First-principles data

Task: estimate the TPSS result for Al_Ga (q = 0) (site 4 of 6) in Al₂InGa₉N₁₂ (space group Cm, monoclinic) (24 atoms per supercell, pure elements as reference) (remark: doubtful: it includes the strain energy of another functional's geometry).
Answer: ΔEf -1.9 eV

Task: estimate the MACE-MPA-0 (machine-learned potential) result for a neutral Zn-on-Mg antisite (site 1 of 2) in Mg3ZnO4 (space group P-6m2) (32-atom cell, from the pure elements).
Answer: ΔEf 2.5 eV

Q: What does DFT (PBEsol) give for a neutral N interstitial in ScInGaN3 (space group P3m1) (24-atom cell, from the pure elements)?
A: The ΔEf is 3.0 eV.

Q: What does MACE-MPA-0 (machine-learned potential) give for a neutral Cu interstitial in zinc-blende HfC (space group F-43m) (32-atom cell, Hf-rich)?
A: The ΔEf is -0.4 eV.

Q: What does PW91 give for a neutral Si vacancy in SiGe (space group Pmma) (32-atom cell, Si-rich) (remark: doubtful: it includes the strain energy of another functional's geometry)?
A: The ΔEf is 2.9 eV.

Task: estimate the PET-OMat-S (machine-learned potential) result for a neutral Si vacancy in trigonal BaSi2 (space group P-3m1) (54-atom cell, Si-rich).
Answer: ΔEf 0.7 eV

Q: What does PET-OMat-S+D3(BJ) (machine-learned potential) give for V_Sn (q = 0) (site 1 of 3) in SnC (space group P6₃mc, hexagonal) (Sn-rich environment, 36 atoms per supercell)?
A: The ΔEf is 6.5 eV.

Task: estimate the PET-OMat-S (machine-learned potential) result for Cuᵢ (q = 0) in MgHgZn₂S₄ (space group P3m1, trigonal) (32 atoms per supercell, pure elements as reference).
Answer: ΔEf 1.0 eV

Task: estimate the r2SCAN+rVV10 result for a neutral Si-on-Ge antisite (site 1 of 2) in Ge3Si7 (space group Imm2) (30-atom cell, Si-rich) (remark: doubtful: it includes the strain energy of another functional's geometry).
Answer: ΔEf 0.0 eV

Q: What does PET-OMAD-S (machine-learned potential) give for Cu_Ag (q = 0) in L12 Cu₃Ag (Ag-rich environment, 32 atoms per supercell)?
A: The ΔEf is -0.3 eV.

Task: estimate the MACE-MPA-0 (machine-learned potential) result for V_Co (q = 0) in CoAgAs₄ (space group P2₁/c, monoclinic) (24 atoms per supercell, pure elements as reference).
Answer: ΔEf 1.7 eV

Q: What does PET-MAD-S 1.6 (machine-learned potential) give for a neutral O vacancy (site 2 of 6) in β′-MoO3 (space group P21/c) (32-atom cell, Mo-rich)?
A: The ΔEf is 0.6 eV.

Task: estimate the r2SCAN meta-GGA result for V_Si (q = 0) (next to 4 Co, 3 Ni and 6 Si) in CoNiSi₂ (space group P2₁, monoclinic) (32 atoms per supercell, pure elements as reference) (remark: doubtful: it includes the strain energy of another functional's geometry).
Answer: ΔEf 0.7 eV

Task: estimate the DFT (PBE) result for V_C (q = 0) (site 2 of 2) in Ti₄C₃N (space group R3̄m, rhombohedral) (32 atoms per supercell, pure elements as reference).
Answer: ΔEf 1.0 eV

Task: estimate the MACE-MPA-0 (machine-learned potential) result for Te_Cr (q = 0) in a sheet of GeCrTe₃ (30 atoms per supercell, pure elements as reference).
Answer: ΔEf 1.2 eV

Q: What does DFT (PBEsol) give for Vac_W (q = 0) (site 3 of 4) in VW₄Ge₃Si₇ (space group Cm, monoclinic) (30 atoms per supercell, pure elements as reference)?
A: The ΔEf is 3.2 eV.